Calculated properties

Formula, Space group, Case, Theory, Remark, Result
CdI2-type hafnium disulfide, -, "Hf-site Ga (Ga_{Hf}), 1 out of 9", MACE-MPA-0+D3(BJ) (machine-learned potential), -, substitutional energy 4.06 eV
Ti2NiO5(001), "Cmcm, #63", 4.9 Å slab, r2SCAN+rVV10, -, E_vac − E_CBM 3.09 eV
InGeI3(110), "Cmcm, #63", 8.3 Å slab, GGA-PBEsol, -, ionization potential 5.48 eV
Au2AgSn, P4/mmm, "Cd substituting for Ag, 1 in 8", TM, -, density of states within about 0.4 eV of the Fermi energy 0.301 states/eV per atom
PdRh2Y5, "Fmmm, #69", "neutral Y antisite on the Rh site (Y_{Rh}), 32 atoms per supercell", r²SCAN, -, density of states within about 0.4 eV of the Fermi energy 0.937 states/eV per atom
Sn2AuPd8(001), "Immm, #71", 12.0 Å slab, r²SCAN, -, E_vac − E_F 4.79 eV
V2ScLuO8, "I-4, #82", -, HSE, -, mixing energy relative to ScVO4 and LuVO4 in the I41/a structure 7.354 meV per atom
Zn5HgS6, "P3m1, #156", "S-site Cl (Cl_{S}) (site 5 of 6), 1 out of 24", HSE, -, calculated max. energy gap near E_F 1.724 eV; calculated HOMO-LUMO energy gap ΔE_HL 0.000 eV
AuMgSr(010), "Pnma, #62", 6.7 Å slab, BEEF-vdW, doubtful: it includes the strain energy of another functional's geometry, surface energy σ 0.67 J/m²
Bi2Sb2Se3Te3, -, "Se-site As (As_{Se}) (3-fold site) in a sheet, 1 out of 6", optB86b-vdW, doubtful, E_vac − E_F 5.38 eV
Mo3Ta4, "I4/mmm, #139", "Ta-site Zr (Zr_{Ta}) (14-fold site), 1 out of 20", r²SCAN, -, length of lattice vector a 3.230 Å; c-axis lattice parameter 22.69 Å; ⟨d⟩ from the doped site to its 14 NNs 3.027 Å; volumetric strain based on volume per atom 0.612 %
Rh2HfY2, "P4/mbm, #127", -, LDA, -, density of states within about 0.2 eV of the Fermi energy 0.746 states/eV per atom
IrGe4, "P3121, #152", "Ir-site Ag (Ag_{Ir}), 1 out of 6", r²SCAN, -, length of lattice vector a 6.255 Å; c-axis lattice parameter 7.871 Å; ⟨d⟩ from the doped site to its 8 NNs 2.694 Å; volumetric strain based on volume per atom 1.492 %
diamond cubic tin, -, "substitutional Rh atom (Rh_{Sn}), 1 out of 32", r2SCAN+D3(BJ), -, density of states within about 0.4 eV of the Fermi energy 0.216 states/eV per atom
KC2N5H4O6, "P1, #1", "2D sheet, 2-layer-thick film", HSE06+D3, -, calculated band gap 3.05 eV
SnHfCd2O6, "R3, #146", -, DD-RSH-CAM, -, calculated max. energy gap near E_F 4.753 eV; calculated HOMO-LUMO energy gap ΔE_HL 4.753 eV